gas-phase protolysis Ir(EtCp)(chd) + N2H4 → Ir(NH2NH)(chd) + EtCpH, EtCpH: 1-ethylcyclopentadiene, chd: 1,3-cyclohexadiene / ωB97X-D3(BJ) / Ir-N bond length in the first product (bond formed by the reaction) 1.98 angstrom / MBO(Ir–N) for the new bond in the first product 1.31 / charge on Ir in the first product from Hirshfeld population analysis 0.10 e / r_H–C (new bond in product 2) 1.11 angstrom / Mayer bond order (MBO) of the newly formed H–C bond in the second product 0.92
Ir(CH2CHCH2)(CO)3 + N2H4 → Ir(NH2NH)(CO)3 + CH3CHCH2 (gas-phase protonolysis) / ωB97X-D3(BJ) / Ir-N bond length in the first product (bond formed by the reaction) 1.97 angstrom / MBO(Ir–N) for the new bond in the first product 0.82 / charge on Ir in the first product from Hirshfeld population analysis 0.01 e / r_H–C (new bond in product 2) 1.10 angstrom / Mayer bond order (MBO) of the newly formed H–C bond in the second product 0.96